r2SCAN gives URh2Ge2 [P4/nmm] (remark: metallic, and in good metals electrons carry most of the heat) a K/G of 3.45, a speed of sound (longitudinal) of 4.39 km/s, a shear sound velocity of 2.01 km/s, a mean sound velocity vm of 2.26 km/s, a ΘD of 258 K and a minimum lattice thermal conductivity of 0.69 W/mK.